crystal, symmetry, case, theory, remark, result
"SiO₂ (amorphous, F coverage 4.1 nm⁻²)", -, "etch step (*O)SiF3 + ClF3(g) → *OClF2 + SiF4(g) (ClF3 breaking the last Si-O back bond; once the site has reacted with 1 HF), at the Si that starts bonded to F at 1.56, F at 1.57, F at 1.57 and O at 1.61 Å, whose 1.61 Å bond breaks, 1.45 nm² cell", HSE06-D3(BJ)//r2SCAN+rVV10, "r2SCAN+rVV10 missed its lab check on barriers; a lower path may exist; one patch of a glass that a learned potential made; one site of one small amorphous model; other bonds change too; the surface is metastable, as it has a lower form", reverse barrier (from the adsorbed products) 0.71 eV
gaseous W(iPr)Cl5, -, name: pentachloro(isopropyl)tungsten, r2SCAN-D4//ωB97X-D3(BJ), not checked against measurements, vertical ionization energy 9.20 eV; adiabatic ionization energy (the cation is rearranged) 7.21 eV; vertical electron affinity 3.07 eV; adiabatic electron affinity 3.43 eV; anion vertical detachment energy 3.56 eV
AlCl₂ on Mo(111), -, -, optB88-vdW//rev-vdW-DF2, the same calculation in rev-vdW-DF2 missed its lab check, "formation energy (against Al(s), HCl(g) and H2(g)) -5.12 eV"
unsupported (010) nanosheet comprising 5 cationic layers of orthorhombic Pbcn-Hf₀.₅Zr₀.₅O₂, -, "indexed on a 4.9 × 5.7 × 5.2 Å cell, Hf and Zr in alternate planes, bare", r2SCAN+rVV10, this method missed its lab check, change from the bulk in the spacing between cation layers 1 and 2 (counted from the face with the higher vacuum level) -1.8 %; change from the bulk in the spacing between cation layers 2 and 3 (counted from the face with the higher vacuum level) -0.5 %; change from the bulk in the spacing between cation layers 3 and 4 (counted from the face with the higher vacuum level) -0.5 %; change from the bulk in the spacing between cation layers 4 and 5 (counted from the face with the higher vacuum level) -2.6 %
AlCu₃, #59, "missing Cu atom (VCu), the 4e Cu site, with the a axis shorter than b", RPBE + defect scattering theory, not checked against measurements, residual resistivity in the dilute limit (averaged over directions) 2.99 μΩ cm per at.%
surface reaction Mo(CO)₆(ad) → Mo(CO)₅(ad) + CO(ad) on Si-terminated MoSi₂(101̄1) (hexagonal phase), -, -, harmonic transition-state theory on RPBE//rev-vdW-DF2, "the reactant is unbound in this method, so this means little", log10 of the forward rate constant in s⁻¹ (200 °C) -2.9; log10 of the forward rate constant in s⁻¹ (300 °C) -0.4; log10 of the forward rate constant in s⁻¹ (400 °C) 1.4
gas-phase oxidative-addition pathway from Mo(CO)₅ + Si₂H₆ to Mo(SiH₃)₂(CO)₅, -, -, ωB97M-V//ωB97X-D3(BJ) (ωB97X-V for some structures), this method missed its lab check on activation energies, "activation enthalpy at 298 K (from separated reactants, singlet path) -15.6 kJ/mol"
SiCl₂SiCl₃ dissociation into SiCl₃ and SiCl₂ on the Si-terminated (011) surface of PtSi (lattice axes b < a < c), -, -, harmonic transition-state theory on RPBE//rev-vdW-DF2, the saddle is mainly another motion than the bond's breaking; further bonds break past the saddle, "log10 of the forward rate constant in s⁻¹ (200 °C) 1.9; log10 of the forward rate constant in s⁻¹ (300 °C) 3.7; log10 of the forward rate constant in s⁻¹ (400 °C) 5.0; log10 of the backward rate constant in s⁻¹ (300 °C, per site at unit coverages) 0.8"
CH₃NH on Cu(111), -, -, rev-vdW-DF2, this method missed its lab check, "formation energy (against CH4(g), NH3(g) and H2(g)) 1.03 eV"
"Ti(NEt2)4 adsorbed on hydroxylated α-Al2O3(0001), with 15.3 bridging OH per nm²", -, "coverage 0.73 per nm², intact", r2SCAN+rVV10, -, shortest nonbonded distance from adsorbate H to surface H 2.04 Å; largest change in Ti-N bond length on adsorption 0.030 Å; largest change in C-N bond length on adsorption 0.016 Å
"amorphous Si₃N₄, surface groups: 4.3 NH₂/nm² + 4.3 NH/nm²", -, "Si2Cl6 adsorbed, 1.16 nm² cell", r2SCAN+rVV10, includes a surface proton's move; one patch of a glass that a learned potential made; the slab has a lower form, shortest distance from the molecule's Si to the surface's N 1.72 Å; shortest distance from the molecule's Cl to the surface's H 2.25 Å; elongation of the molecule's most stretched Si-Cl bond on adsorption 13 %; net Bader charge of the adsorbed molecule -0.10 e
p(2×2) asymmetric-dimer reconstruction of clean Si(100), -, "Si atom (in C3H9OSi; bonded to O and 3 C) of reacted SiMe3(OMe) (split into C3H9OSi (on Si) and CH3 (on Si)), coverage 0.85 per nm²", r2SCAN ΔSCF on r2SCAN+rVV10 geometries, not checked against measurements; other products may be lower, core-level Si 2p3/2 binding-energy shift (relative to Si bonded to O and 3 C in gaseous SiMe3(OMe)) -0.35 eV; initial-state part of the Si 2p3/2 shift (relative to Si bonded to O and 3 C in gaseous SiMe3(OMe)) 1.09 eV; final-state (screening) part of the Si 2p3/2 shift (relative to Si bonded to O and 3 C in gaseous SiMe3(OMe)) -1.44 eV
"AlN(0001) with every outermost Al atom capped, 75% by NH₂ and 25% by NH₃", -, "reaction N-H* + MoF6 → N-MoF5* + HF, 1.00 nm² cell, gas at 10 Pa", transition-state theory on HSE06-D3(BJ)//r2SCAN+rVV10, "r2SCAN+rVV10 missed its lab check on sticking probabilities; a lower path may exist; a proton moves first, over the path's highest saddle; other bonds change too; the polar slab has an unscreened field", log10 of the reverse rate constant in s⁻¹ (250 °C) 3.9; log10 of the reaction probability per collision (250 °C) -6.9
clean Ru(0001), -, "band of the skeletal bend at Mo bonded to five F and three Ru (mixed with the skeletal bend at Ru bonded to F and 9 Ru; Ru-F stretch of F bonded to Mo and Ru; 5 modes per cell) at the reacting site after the step MoF6 → MoF5* + F*, 1.0 nm² cell", rev-vdW-DF2, not checked against measurements; the product may have lower forms, "infrared intensity (per cell, field normal to the surface) 11 km/mol"
gaseous SiH2Me⁺, -, "singlet, cation of: dihydrido(methyl)silicon", ωB97X-D3(BJ), -, Hirshfeld charge on the Si atom 0.82 e; Hirshfeld charge on each lone H on the central Si 0.01 e; Hirshfeld charge on the methyl ligand 0.15 e
Al on Ga's site with added H near the interface of amorphous SiO2 on amorphous InGaZnO4 (model 2), -, 4.1 Å into the amorphous InGaZnO4 from interface 1, HSE, one site in one model, net spin moment (charge state +1) 0.00 μB
the reaction AlBrCl3* → AlCl3* + Br* on Al/Sc-terminated Al3Sc(111), -, -, r2SCAN+rVV10//rev-vdW-DF2, this method puts whole depositions too far uphill, reaction energy (each species adsorbed separately) -0.70 eV
adsorbed CH₃N on Ni/Si-terminated NiSi(111), -, -, RPBE//rev-vdW-DF2, the same calculation in rev-vdW-DF2 missed its lab check, "formation energy (against CH4(g), NH3(g) and H2(g)) 0.87 eV"
"(Be, Zr)-codoped w-AlN with Be on 8.33% and Zr on 8.33% of cation sites", -, "stress-free, one quasi-random Al40Be4Zr4N48 cell, single domain", r2SCAN+rVV10, not checked against measurements, elastic constant C11 364 GPa; elastic constant C12 141 GPa; elastic constant C13 119 GPa; elastic constant C33 310 GPa; elastic constant C44 109 GPa
antiperovskite InSc₃C, -, r2SCAN structure, LAK + Boltzmann transport with a constant mean free path, "the same calculation in r2SCAN missed its lab check; its Fermi surface is small, so slight doping could change this greatly", apparent carrier density from the size of the mean Hall coefficient at 295 K 0.0503 ×10²² cm⁻³; Hall mobility at 295 K per nm of mean free path 6.75 cm²/(V s)
"4H-SiC(0001), with one H on each top Si atom", -, "O atom (in HO2; bonded to O, and to Si of the surface; accepting an H bond from O) of reacted O3 (split into OH (with H from the slab, on Si) and HO2 (with H from the slab, on Si)), coverage 1.02 per nm²", r2SCAN+rVV10, other products may be lower, bond length O-O 1.46 Å; bond length O-Si (to the surface) 1.69 Å; hydrogen-bond length from H to its acceptor (accepted from O) 2.07 Å; height above the adsorbate-free surface's top heavy atom 1.6 Å
zinc blende SiGe, #216, "Si self-interstitial (Siᵢ), an ordered alloy, charge -1, spin 1/2, about C1 symmetry, nucleus: Si with 4 Si at 2.35 to 2.46 Å and 1 Ge at 2.53 Å, part of the defect, 2.53 Å from the atom with the most spin", HSE, the state is in doubt; probably depends on the cell's size; the isotropic part lacks core polarization, principal ²⁹Si hyperfine value (smallest in size) 26.2 MHz; principal ²⁹Si hyperfine value (middle in size) 26.6 MHz; principal ²⁹Si hyperfine value (largest in size) 28.6 MHz
"P–In pair (neutral atoms, isolated)", -, "lowest electronic state found, relative to the separate atoms", scalar-relativistic r2SCAN, not checked against measurements, interaction energy (0.6 Å apart) 795.5 eV; interaction energy (0.7 Å apart) 487.2 eV; interaction energy (0.8 Å apart) 293.1 eV; interaction energy (0.9 Å apart) 178.2 eV; interaction energy (1 Å apart) 111.4 eV; interaction energy (1.1 Å apart) 71.52 eV
Al solute atom in the Σ7 (321)/[1̄11] symmetric tilt GB in face-centred cubic Rh, -, "substituting for Rh 3.4 Å from the boundary plane, one solute atom per 0.81 nm²", r²SCAN, this method missed its lab check, segregation energy from a substitutional site in bulk Rh (negative if bound) -0.03 eV